DFT results

We ran r²SCAN+rVV10 on amorphous In71Si29 oxide (remark: a learned potential made the glass) and found that its mass density is 5.51 g/cm3. We ran HSE06 hybrid DFT on 72.6SiO2–21Al2O3–6.4Y2O3 glass (mol%) (remark: a learned potential made the glass) and found that its computed Eg (with band tails) is 5.747 eV.